Compound & Method & Remark & Ed on the upper terrace (hop mechanism) [eV] & Migration barrier along the step bottom, by hopping [eV] & Interlayer hopping barrier Ea, upper step edge → lower terrace [eV] & Ehrlich–Schwoebel barrier for hopping (step-descent saddle energy minus terrace saddle energy) [eV] & Step-descent barrier by exchange, from the upper step edge [eV] & ES barrier for descent by exchange, E_saddle(step) − E_saddle(terrace) [eV] \\
\hline
single Rh adatom at an Si-substituted A-type step of Rh(111), with every second edge atom replaced by Si & r2SCAN+rVV10 & this method missed its lab check on barriers; the adatom is metastable, as it's lower once it enters or rearranges the surface; the slab's magnetism may be an artefact; the added element's arrangement is assumed & 0.119 & 0.864 & 0.632 & -0.172 & 0.069 & -0.735 \\
a single Cu adatom at a B step (with a triangular microfacet), with Ta in every second site of its edge, of Cu(111) & RPBE & the same calculation in r2SCAN+rVV10 missed its lab check on barriers; the adatom is metastable, as it's lower once it enters or rearranges the surface; the added element's arrangement is assumed & 0.036 & 0.548 & 0.114 & -0.230 & 0.082 & -0.262 \\
a single Ir adatom at an A step (with a square microfacet), with Zn in every second site of its edge, of Ir(111) & DFT (PBEsol) & the same calculation in r2SCAN+rVV10 missed its lab check on barriers; the adatom is metastable, as it's lower once it enters or rearranges the surface; the added element's arrangement is assumed & 0.531 & 1.449 & 1.142 & 0.456 & 0.065 & -0.621 \\